First-principles data

HSE06 run on HgAlInSe4 (I-4) (remark: doubtful: it includes the strain energy of another functional's geometry) finished: mixing enthalpy with respect to I4̄ HgIn₂Se₄ and I4̄ HgAl₂Se₄ = -2.867 meV atom⁻¹